Computed values

* Ti5Se4 (I4/m), Hf substituting for Ti (7-fold site), 1 in 15: WC (remark: doubtful: it includes the strain energy of another functional's geometry) substitution energy 0.31 eV